Computed values

Q: What does ωB97X-D3(BJ) give for gaseous TeF3 (name: tellurium trifluoride)?
A: The distance from the Te centre to the nearest ligand F atom is 1.859 Å, the longest Te–F distance from the central atom to a ligand is 1.940 Å, the smallest angle between two Te–F bonds at the same Te atom is 84 deg and the widest F–Te–F angle is 167 deg.